Within WC, Cs2K2ZnP2 (space group R-3m) (+0.75% equibiaxial strain in (11-20)) is found to have an E(ε) − E(0) of 0.468 meV atom⁻¹ and an average in-plane stress (tensile positive) of 0.259 GPa.